Computed values

Calculations on ordered Mg₀.₇₅Zn₀.₂₅Se (P4̄3m, No. 215) with DFT (PBEsol) yield a hole mass (harmonic mean over directions) of 0.415 m_e, a shear modulus (Hill average) of 17.08 GPa, a Young's modulus (Hill average) of 46.15 GPa, an elastic constant C11 of 64.88 GPa, an elastic constant C12 of 44.91 GPa and an elastic constant C44 of 24.47 GPa.